Calculated properties

[r2SCAN+D3(BJ)] CuInSeS (No. 9): mixing enthalpy with respect to I-42d CuInSe₂ and I-42d CuInS₂ = 1.636 meV per atom